Calculated properties

We ran HSE06 ΔSCF on r²SCAN+rVV10 geometries on a surface O atom (bonded to 3 Zn, and to Zn of the adsorbate; 1.6 Å below the adsorbate-free surface's top heavy atom) beside the adsorbed product of the step O-H* + ZnEt2 → O-ZnEt* + C2H6 on hydroxylated wurtzite ZnO(10-10) (OH_t 3.0 nm⁻², OH_br 3.0 nm⁻², H2O 3.0 nm⁻²) (0.75 nm⁻² coverage) (remark: its lab check passed, but had no case like this; the product may have lower forms) and found that its binding energy E_b of the oxygen 1s level with respect to the vacuum level of the surface without adsorbates (calibrated to one measured line) is 535.20 eV and its XPS chemical shift of O 1s from the substrate component is 0.25 eV. When an O atom (in a molecule with no bond to the surface; bonded to C and P; one of 3 alike) of intact adsorbed PO(OMe)3 on SiO2(101) (α-cristobalite, single SiOH: 4.9 nm⁻²) (0.61 nm⁻² coverage) is calculated with r²SCAN ΔSCF on r²SCAN+rVV10 geometries (remark: its lab check passed, but had no case like this), the binding energy E_b of the oxygen 1s level with respect to the vacuum level of the surface without adsorbates (calibrated to one measured line) is 539.34 eV, the XPS chemical shift of O 1s from the substrate component is 1.37 eV, the ΔBE_initial(O 1s) vs. substrate peak is 1.12 eV and the O 1s final-state shift vs. the substrate line is 0.25 eV. When a surface O atom (bonded to Ga and In, and to Sn of the adsorbate; 1.2 Å below the adsorbate-free surface's top heavy atom) beside the adsorbed product of the step O-SnMe3* + H2O → O-SnMe2(OH)* + CH4 (earlier: SnMe4 binds at O-H and loses Me as CH4) on InGaZnO4 (amorphous, 6.9 surface OH per nm²) (0.86 nm⁻² coverage) is calculated with r²SCAN ΔSCF on r²SCAN+rVV10 geometries (remark: its lab check passed, but had no case like this; one small patch, and a learned potential made the glass; the surface is metastable, as it has a lower form; the product may have lower forms), the binding energy E_b of the oxygen 1s level with respect to the vacuum level of the surface without adsorbates (calibrated to one measured line) is 535.86 eV, the XPS chemical shift of O 1s from the substrate component is 1.31 eV, the ΔBE_initial(O 1s) vs. substrate peak is 0.98 eV and the O 1s final-state shift vs. the substrate line is 0.33 eV. When an O atom (in C9H21O3Ti; bonded to C and Ti, and to Al of the surface; one of 2 alike) of the adsorbed product of the step O-H* + Ti(OiPr)4 → O-Ti(OiPr)3* + iPrOH on chlorinated α-Al2O3(0001), with 5.1 terminal Cl and 5.1 bridging OH per nm² (coverage 0.73 per nm²) is calculated with HSE06 ΔSCF on r²SCAN+rVV10 geometries (remark: its lab check passed, but had no case like this; the product may have lower forms), the binding energy E_b of the oxygen 1s level with respect to the vacuum level of the surface without adsorbates (calibrated to one measured line) is 538.79 eV and the XPS chemical shift of O 1s from the substrate component is 0.71 eV.